First-principles data

crystal	symmetry	method	permittivity at 633 nm (ε1)	permittivity at 633 nm (ε2)
Ba3Pd4In4	I-43m	r2SCAN meta-GGA	-2.1	9.1
Ti5Sn3S	P63/mcm	r2SCAN meta-GGA	2.1	19
B1 InAs	-	r2SCAN meta-GGA	24	21
ScNi	No. 62	r2SCAN meta-GGA	-5.3	20